Compound  Space group  Functional  Enthalpy of mixing ΔH_mix from the I-42d end members InGaP2 and InGaAs2 [meV per atom]
In2Ga2As3P  C2  r²SCAN  3.081
InGaAsP  Cc, No. 9  SCAN+rVV10  3.510